- orthorhombic RhAsSe [Pbca, no. 61]: r2SCAN+rVV10 density 7.96 g/cm³, energy above competing phases 21 meV/atom, cohesive energy 4.53 eV/atom; vs experiment: RhAsSe (pyrite type, Pa-3): density = 8.16 g/cm³ (298 K, X-ray density)
- trigonal LiZrSe2 [P-3m1, no. 164]: DFT-r2SCAN contrast of the reflectance between polarisations at 555 nm 6 points
- cubic ordered Mg0.125Zn0.875Se [F-43m, no. 216]: DFT-r2SCAN formation energy -0.92 eV per atom
- monoclinic Hf8C3N2 [C2/m, no. 12]: DFT-r2SCAN volume 14.8 Å³ per atom